PBEsol gives the CaYAuGe(110) surface [F-43m, cubic] (10.1 Å film) (remark: doubtful) a density of states N(E) averaged over approximately EF ± 0.2 eV of 0.224 states/eV per atom.
PET-OMat-S (machine-learned potential) predicts that Va_Ga^{×} in Heusler TiFe2Ga (32-atom cell, from the pure elements) has a formation energy E_f of 3.89 eV.
HSE06 predicts that MgCu2Zn4 [R-3m] (remark: doubtful: it includes the strain energy of another functional's geometry) has an E_form of -0.07 eV per atom.
PBEsol gives Va_Ni^{×} in RhNi [I41/amd, tetragonal] (36-atom cell, Rh-rich) a formation energy E_f of 1.62 eV.
PBEsol predicts that Ca2IrRhZn4 [Amm2] has a density of states N(E) averaged over approximately EF ± 0.4 eV of 0.428 states/eV per atom and a highest zone-center phonon frequency of the computed cell of 216.2 cm-1.
HSE06 gives the CoAg2Cu3(10-10) surface [P-3m1, trigonal] (9.2 Å film) (remark: doubtful: the cells may be in different spin or electronic states, so their differences needn't come from the stated change) a magnetic moment per atom of 0.34 μ_B/atom.
vdW-DF-cx predicts that a neutral Zr vacancy in HfZrN2O [I4mm] (25-atom cell, from the pure elements) (remark: doubtful: it includes the strain energy of another functional's geometry) has a formation energy E_f of 13.59 eV.
HSE06 predicts that Pb4MgS5 [I4, tetragonal] has a theoretical energy band gap of 1.62 eV.
PET-OMAD-S (machine-learned potential) predicts that Nb2VAu2 [I4/mmm] (remark: without LO-TO splitting) has a highest Γ-point phonon frequency of 282 cm-1.
optB86b-vdW predicts that Zn13Fe2S6Se9 [P1, triclinic] (far pair) (remark: doubtful: it includes the strain energy of another functional's geometry) has a pair interaction energy (negative = attractive) of -0.050 eV.
optB88-vdW gives the Mg2CuAs2O8(001) surface [P-1, triclinic] (18.6 Å film) a maximum local spin moment of 0.578 μB.
HISS predicts that NbVSb4 [Cm, monoclinic] has a theoretical energy band gap of 0.00 eV.
MS1 gives Zr_Ti (12-fold site) in Ti3B2 [P4/mbm, tetragonal] (1 in 18) (remark: doubtful: it includes the strain energy of another functional's geometry) a substitutional energy of 0.85 eV.
PBEsol gives a neutral As-on-In antisite (site 2 of 4) in In4GaAl2As7 [R3m] (42-atom cell, from the pure elements) a formation energy E_f of 1.54 eV.
r2SCAN gives a slab model of the (110) surface of NiAlP (about 12 Å thick (on the ordered crystal's own axes), with In for the outermost Al) a vacuum work function of 4.29 eV.
PBEsol predicts that the Y5CN4(11-20) surface [R-3m, rhombohedral] (3.4 Å film) has an average nearest-neighbor distance of 2.157 Å, a distance between the top and bottom atomic planes of the slab of 1.549 Å and a min. internuclear distance of 2.137 Å.
LDA gives Nb6BiSb [Pm-3] a theoretical energy band gap of 0.00 eV.
PBEsol+U predicts that P_O (2-fold site) in wolframite-type indium orthovanadate (6.25% P) has a total magnetic moment per cell of 1 μB and a maximum local spin moment of 0.989 μB.
HSE06 gives the (101) surface of Hf3Si2 [P4/mbm] (6.4 Å film) (remark: doubtful: it includes the strain energy of another functional's geometry) a surface formation energy of 2.54 J m-2.
optB88-vdW gives the Sc2Ru3Al(010) surface [Cmmm, orthorhombic] (19.7 Å film) a theoretical energy band gap of 0.00 eV.
DD-r²SCANH gives Li5HF4 [R-3m, rhombohedral] a theoretical maximum bandgap in the neighbourhood of the Fermi energy of 9.033 eV and a theoretical highest occupied to lowest unoccupied eigenvalue gap of 9.033 eV.
PET-OMat-S (machine-learned potential) gives H_i^{×} in YAgPd6O8 [Pm-3, cubic] (32-atom cell, from the pure elements) a formation energy E_f of 0.64 eV.
r²SCAN+rVV10 predicts that ScCr2Ga4 [I4/mmm, tetragonal] has a density of states N(E) averaged over approximately EF ± 0.2 eV of 0.453 states/eV per atom, a degree of spin polarisation around EF of 12.36 % and a maximum local spin moment of 1.028 μB.
N12 gives the (100) surface of Cs2Sb [Pnma] (16.0 Å film) (remark: doubtful: the gap is so narrow that the bands may be crossed or inverted) a theoretical min. direct gap of 0.077 eV.